Simulation summary

According to DD-RSH-CAM, Cl2 Pt1 S1 (P-1) (-1.2% (100) biaxial strain) has a theoretical smallest direct gap of 3.536 eV.
At the HSE06+D3 level, skippenite (Bi2Se2Te) (R-3m) (+3.6% uniaxial strain along [0001]) shows an onset of strong absorption (10 per μm) of 1.891 eV, a reflectance at 589 nm of 51.96 %, a refractive index at 589 nm of 5.831, an extinction coefficient at 589 nm of 1.373, a refractive index at 193 nm of 0.928 and an extinction coefficient at 193 nm of 1.607.